DFT results

Crystal	Symmetry	System	Theory	Volume [Å³/atom]
cadmium aluminum tin oxide (CdAl₂SnO₆)	P-3m1	-1% biaxial strain in the (0001) plane	rev-vdW-DF2	11.8
PbHfSiO₅	C2/c	-	MACE-MPA-0 (machine-learned potential)	14.1
Pt₂PN₃	P2₁	-	PET-MAD-S 1.6 (machine-learned potential)	11.0
KNaBeGeCl6	R3	-1% biaxial strain in the (0001) plane	r²SCAN	27.8